{"formula": "ferroelectric orthorhombic hafnia", "case": "pair made of interstitial hydrogen and interstitial hydrogen, charge 0, C1 symmetry, atom: the other of the defect's two H, with 1 H and 3 Hf as neighbours", "xc": "r²SCAN", "highest single-atom vibrational wavenumber with all other atoms frozen [cm^-1]": 3095, "second-highest vibrational wavenumber from the single-atom partial Hessian (all other atoms frozen) [cm^-1]": 1130, "lowest vibrational wavenumber from the single-atom partial Hessian (all other atoms frozen) [cm^-1]": 678}